Computed values

| Crystal | Space group | Functional | B_0 [GPa] |
|---|---|---|---|
| Nb4W2Mo3 | P-3m1 | MACE-MPA-0 (machine-learned potential) | 272 |